Be4Te3Se (space group P-4m2); DD-RSH-CAM with spin-orbit coupling; computed E_g 2.62 eV
lutetium molybdenum oxide Lu2MoO6 (space group No. 15), (1 1 0) surface plane; DFT (r2SCAN); γ_surf 0.86 J/m2
hafnium nitride Hf6N5 (space group No. 12), Ag in dilute solid solution; DFT (r2SCAN); enthalpy of dissolution per Ag atom 2.91 eV; enthalpy of dissolution per Ag atom at saturation 2.91 eV; relaxation volume of the Ag solute 2.8 Å3
Nb-Ni-Os compound NbNiOs (space group No. 194); DFT (r2SCAN); V/N 13.9 Å^3/atom